Simulation summary

| crystal | space group | method | B0 [GPa] |
|---|---|---|---|
| monoclinic Ta₂Cr₂O₁₁ | P2₁/m | r2SCAN+U | 36 |
| ScZr3 | P63/mmc | r2SCAN | 85 |
| orthorhombic Zn₄Se₃S | Pmn2₁ | r2SCAN+rVV10 | 71 |
| orthorhombic CuSbS | Pmn2₁ | r2SCAN | 77 |